Crystal & Space group & System & Theory & Remark & Result \\
\hline
Tl2HfTe3 & P21/m & - & HSE06 & - & computed band gap 0.32 eV \\
pyrite-type lead dioxide & Pa3̄ & (111)-oriented surface & r²SCAN & - & surface energy 0.86 J/m² \\
holmium oxysulfide & P3̄m1 & - & HSE06 & 4f levels left out & computed least direct gap 4.30 eV; computed band gap with spin-orbit coupling 4.03 eV \\
Bi₂Sn₂Te₅ & P3̄m1 & - & r²SCAN & - & net magnetic moment 0.00 μB per atom \\
Li2AgGa2 & R-3m & (01-15) surface & r²SCAN & - & work function 3.49 eV \\
Pd₂AgBi & Fm3̄m & - & r²SCAN & - & shear modulus 24 GPa; Young's modulus 68 GPa \\
Ba₅Hf₄S₁₃ & I4/mmm & - & r²SCAN+rVV10 with the gap of HSE06, with independent particles & - & highest principal long-wave refractive index 2.65; energy of the single oscillator that stands for its dispersion 4.6 eV \\
Ca₃Sn₂O₇ & Cmc2₁ & - & r²SCAN+rVV10 & - & bulk modulus 151 GPa \\
CaAl2P2 & P63/mmc & - & r²SCAN+rVV10 & - & computed band gap 0.51 eV \\
Rb₂VO₃ & Cmce & - & r²SCAN+U & without LO-TO splitting & highest zone-center phonon frequency 822 cm⁻¹ \\
HgGa₄As₄S & R3m & - & Boltzmann equation in r²SCAN+rVV10 & - & share of the lattice thermal conductivity that is tunnelling between modes at 300 K by the Boltzmann equation in r2SCAN 1.95 %; ratio of the best direction's lattice thermal conductivity to the worst's at 300 K by the Boltzmann equation in r2SCAN 4.18; lattice thermal conductivity in its worst direction at 300 K by the Boltzmann equation in r2SCAN 1.88 W/(m K); mean width of the phonons, as a share of their frequency, at 300 K by the Boltzmann equation in r2SCAN 1.50 %; mean lattice thermal conductivity at 300 K by the Boltzmann equation in r2SCAN 5.88 W/(m K); mean lattice thermal conductivity in r2SCAN with dispersion forces at 300 K in grains of 20 nm 2.694 W/(m K) \\
ordered Mg₀.₇₅Zn₀.₂₅Se & Pmn2₁ & temperature: 300 & r²SCAN+rVV10 & - & lattice thermal conductivity along c at 300 K by the Boltzmann equation in r2SCAN 11.95 W/(m K) \\
Sc3Co2In4 & P-6 & (10-10) surface & r²SCAN & - & surface energy 1.21 J/m² \\
MnScO₃ & P2₁/c & - & r²SCAN & - & volume 10.4 Å³ per atom \\
ZrB & R-3m & - & phonons alone in PBEsol, at 300 K & - & mean free path of electrons at 300 K 11.6 nm \\
wolframite-type scandium tantalate & - & - & perturbation theory (r²SCAN) & - & electronic permittivity, as AMSET was given it 4.7 \\